Computed values

Formula, System, Functional, Remark, Result
gas-phase silylation Ir(acac)(cod) + SiH2Cl2 → Ir(SiHCl2)(cod) + Hacac, "Hacac: acetylacetone (enol), acac: acetylacetonate, cod: 1,5-cyclooctadiene", PW6B95-D3(BJ)//ωB97X-D3(BJ), not checked against measurements; an atom bridges the metal and another atom in the product, Δ_rH(298 K) 92.6 kJ mol⁻¹
elementary step Al(CH3CH(CH2)CH3)(C5H5)* -> Al(CH3CH(CH2)CH3)* + C5H5* over Al-terminated NiAl(100), -, optB88-vdW//rev-vdW-DF2, "the same calculation in rev-vdW-DF2 missed its lab check; an adsorbate's ring lies on the surface, and has nearly left its metal; no saddle, as the path falls straight to the products", "maximum energy along the proposed reaction path, relative to the adsorbed reactant 0.34 eV"
"In-Ga-Zn oxide (amorphous, 1:3:6 metal atomic ratio)", "O atom (bonded to 2 Ga and 1 Zn; 3.66 Å from the defect) at an O vacancy (charge 0; the missing O was bonded to 1 Ga and 3 Zn; nearest metals Ga at 1.4 Å, Zn at 1.7 Å, Zn at 1.8 Å, Zn at 2.5 Å and Zn at 3.5 Å)", r²SCAN, such values missed their lab check; a learned potential made the glass, C_Q (e²qQ/h) of ¹⁷O 5.89 MHz; EFG asymmetry parameter η 0.26
"CO adsorbate on D0₂₃-type ZrAl3(110), Al termination", -, detailed balance with unit sticking on RPBE//rev-vdW-DF2, the same calculation in rev-vdW-DF2 missed its lab check on binding energies, log10(k_des/s⁻¹) at 200 °C 9.3; log10(k_des/s⁻¹) at 300 °C 10.3; log10(k_des/s⁻¹) at 400 °C 11.1
"In-Ga-Zn oxide (amorphous, 5:1:3 metal atomic ratio)", "O atom (of a hydroxyl; neighbours Zn at 2.10 Å (which has 5 O), In at 2.16 Å (6 O), In at 2.23 Å (5 O); H at 0.977 Å; 0.98 Å from the defect) at interstitial H (charge +1; as a hydroxyl; nearest metals Zn at 2.4 Å, Zn at 2.5 Å, Zn at 2.5 Å, In at 2.6 Å and In at 2.7 Å)", HSE06 ΔSCF on r2SCAN geometries, "a learned potential made the glass; the structure isn't a minimum in HSE06; includes a lasting rearrangement of the glass; without the cell's charged background, about 0.2 eV higher per unit of positive charge", core-electron binding energy shift ΔCEBE of O 1s from the O mean in the defect-free film 1.68 eV
(111)-oriented germanium passivated with one hydrogen atom on each topmost atom, "ordered monolayer of the alkene C14H28 (Ge-H* + R-CH=CH2 → Ge-CH2CH2R*, R = dodecyl)", rev-vdW-DF2, "not checked against measurements; a small difference, which magnifies errors", energy change per molecule added on taking the packing density from 3.61 to 4.81 per nm² (negative if energy is released) -2.5 eV
"interstitial F atom in a stack of amorphous HfO2 and amorphous SiO2 contacted on both sides by TiN(001) electrodes, with 1.7 additional O atoms per square nanometre", "2.0 Å from the electrode's outer plane at interface 2 (with the amorphous SiO2), 8.6×10¹³ per cm²", LAK, one site in one model; not checked against measurements, "formation energy with E_F at the electrode Fermi level, relative to F2 molecules -4.41 eV"
gaseous Pd(MeCp)(allyl), name: (allyl)(methylcyclopentadienyl)palladium, binary-encounter-Bethe (BEB) theory on G0W0 levels//ωB97X-D3(BJ), not checked against measurements, 8 eV total electron ionisation (EI) cross-section 0.255 Å²; 10 eV total electron ionisation (EI) cross-section 1.41 Å²; 12 eV total electron ionisation (EI) cross-section 3.12 Å²; 15 eV total electron ionisation (EI) cross-section 6.67 Å²; 20 eV total electron ionisation (EI) cross-section 13.2 Å²; 30 eV total electron ionisation (EI) cross-section 22.4 Å²